crystal & symmetry & method & remark & formation energy from the elements [eV per atom] & experimental value \\
\hline
trigonal GePb$_{11}$ & P31m & DFT (LDA) & doubtful: it includes the strain energy of another functional's geometry & 0.33 & - \\
trigonal PtBaTeS$_6$ & P312 & MACE-MPA-0 (machine-learned potential) & - & -0.40 & - \\
orthorhombic Ni$_2$La$_3$Ge$_2$ & Immm & PET-OMat-S (machine-learned potential) & - & -0.66 & - \\
tetragonal Au$_4$TeO$_5$ & I4mm & DFT-r2SCAN & doubtful & -0.22 & - \\
monoclinic Pt$_2$PdPTe & P2$_1$/m & SCAN & doubtful: it includes the strain energy of another functional's geometry & -0.37 & - \\
PdP2 & Pa-3 & PET-OMat-S (machine-learned potential) & - & -0.42 & - \\
orthorhombic Ir$_3$Co$_4$Ru & Pmmm & DFT-r2SCAN & doubtful: it includes the strain energy of another functional's geometry & 0.14 & - \\
MgTaRuIr & F-43m & DFT-PBEsol & - & -0.52 & - \\
Nb7Co & Pm-3 & MACE-MPA-0 (machine-learned potential) & - & 0.06 & - \\
orthorhombic CdCu$_2$GeS$_2$Te$_2$ & Fmm2 & DFT-r2SCAN & - & -0.33 & - \\
rhombohedral Ga$_6$InSb$_3$As$_4$ & R3m & DFT-PBEsol & - & -0.16 & - \\
monoclinic HgZn$_2$P$_6$F$_6$ & C2/m & DFT (LDA) & doubtful: it includes the strain energy of another functional's geometry & -1.25 & - \\
monoclinic Ni$_2$Zr$_2$TiHfSi$_6$ & Cm & SevenNet-l3i5 (machine-learned potential) & - & -0.54 & - \\
trigonal ruthenium sesquisilicide & P-3m1 & SCAN & doubtful: it includes the strain energy of another functional's geometry & -0.42 & - \\
rhombohedral SnAl$_2$BaO$_6$ & R-3 & MACE-MPA-0+D3(BJ) (machine-learned potential) & - & -2.79 & - \\
tetragonal GaCo$_4$Mn$_3$ & P4/mmm & MACE-MPA-0 (machine-learned potential) & - & -0.15 & - \\
trigonal Cd$_2$SrN$_2$ & P-3m1 & PET-MAD-S 1.6 (machine-learned potential) & - & -0.16 & - \\
tetragonal Mo$_2$TiGe$_2$ & P4/mbm & PET-MAD-S 1.6 (machine-learned potential) & - & -0.22 & - \\
Rb2CaMgSb2 & P-4m2 & DFT-PBEsol & - & -0.69 & - \\
monoclinic sodium hydrogen selenide & P2$_1$/m & SevenNet-0+D3(BJ) (machine-learned potential) & - & -0.64 & NaHSe (II, R-3m): formation enthalpy -116.3 kJ/mol \\
tetragonal MgRbP & P4/nmm & PET-OMAD-S (machine-learned potential) & - & -0.63 & - \\
trigonal V$_2$CoBaAgNaO$_8$ & P3m1 & revTPSS & doubtful: it includes the strain energy of another functional's geometry & -1.94 & - \\
monoclinic AlTlPAs & Cm & DFT-r2SCAN & - & -0.26 & - \\
tetragonal Rh$_2$W & I4/mmm & DFT-HSE06 & - & -0.21 & - \\